Sr2Zn7Al (P-4m2), neutral Al interstitial, 30-atom cell | r2SCAN+rVV10 | electronic DOS in a window of about ±0.4 eV centered on the Fermi energy: 0.400 states/eV per atom
Hf<sub>3</sub>N<sub>6</sub>NbTa<sub>2</sub> (P3m1, No. 156), point defect Nb<sub>Hf</sub><sup>0</sup> (site 2 of 3), periodic cell with 48 atoms | r²SCAN | electronic DOS in a window of about ±0.4 eV centered on the Fermi energy: 0.282 states/eV per atom